Calculated properties

The (010) surface of Sc6Se5S (C2/m) (17.1 Å film) was studied in LDA, where its calculated bandgap equals 0.0 eV.

The (001) facet of PdHg (P2$_{1}$3) (7.8 Å thick) was studied in WC, where its WF equals 4.0 eV.

The (100) surface of WV2IrO8 (Imm2) (9.8 Å film) was studied in EV93, where its density of states within about 0.2 eV of the Fermi energy equals 0.193 states/eV per atom, its spin polarization near the Fermi level equals 0.59 % and its maximum local spin moment equals 1.635 Bohr magnetons.

Within r2SCAN, the point defect V$_{Cu}^{×}$ in MnAu$_{5}$Cu (P4/mmm) (relative to the pure elements, supercell of 28 atoms) is found to have a formation energy of 0.5 eV.

Within HISS, a neutral Ni vacancy in Sc4NiCu3 (P4/mmm) (32-atom cell) is found to have a density of states within about 0.4 eV of the Fermi energy of 0.528 states/eV per atom.

K$_{2}$CoF$_{6}$ (Fm$\bar{3}$m) was studied in PBEsol, where its calculated bandgap equals 0.0 eV.

Within DD-RSH-CAM, the point defect Ge$_{O}$ (next to 2 Sn) in lanthanum stannate pyrochlore (1 out of 28) is found to have a calculated energy separation between the highest filled and lowest empty states of 2.441 eV.

Within rVV10, the point defect V$_{O}^{×}$ (site 3 of 4) in HFeO$_{2}$ (P1) (32 atoms per supercell) is found to have a total spin moment m$_{s}$ of the cell of 0.000 Bohr magnetons and a maximum local spin moment of 3.560 Bohr magnetons.

Within r²SCAN+D3(BJ)-ATM, the point defect Sc$_{Pd}^{×}$ (next to 4 Ga, 3 Mg and 1 Sc) in MgScPd$_{4}$Ga$_{2}$ (R$\bar{3}$m) (32 atoms per supercell) is found to have a density of states within about 0.4 eV of the Fermi energy of 0.456 states/eV per atom.

Within HSE06, In$_{2}$S (indium(I) sulfide) (P31m) (remark: doubtful: it includes the strain energy of another functional's geometry) is found to have a heat of formation of -0.3 eV atom⁻¹.

Within LDA, a two-dimensional crystal of ZrSnS$_{4}$ (Pmc2$_{1}$) (1-layer slab) is found to have a calculated bandgap of 0.2 eV.

B substituting for Si in ZrSiO4 (I41/amd) (1 in 8) was studied in LDA (remark: doubtful: it includes the strain energy of another functional's geometry), where its ΔE$_{sub}$ equals 3.8 eV.

The point defect Sb$_{W}$ in Ba$_{3}$W$_{2}$O$_{9}$ (R$\bar{3}$c) (1 out of 4) was studied in HSE06, where its ΔE$_{sub}$ equals 6.4 eV.

Within r²SCAN+D4, the (100) facet of LaAg$_{2}$Al$_{2}$ (I4/mmm) (9.0 Å thick) is found to have a WF of 3.8 eV.

Within HSE06@PBE, the (001) facet of GeSiO$_{4}$ (P$\bar{4}$2$_{1}$m) (5.6 Å thick) is found to have a CBM depth below vacuum of 4.5 eV.

Sc$_{7}$As$_{2}$Te$_{2}$ (Imm2) was studied in r2SCAN, where its unit-cell edge length a equals 3.866 Å, its b-axis length equals 14.37 Å and its lattice constant c equals 8.749 Å.